DFT results

formula, space group, case, functional, shortest distance from Ge to the nearest Ge [Å], shortest distance from Ge to the nearest W [Å], shortest distance from W to the nearest W [Å]
tungsten (W), "Im-3m, No. 229", "randomly placed Ge atoms on W sites, c = 3.0/100 per lattice site", DFT (PBEsol), 2.88, 2.67, 2.67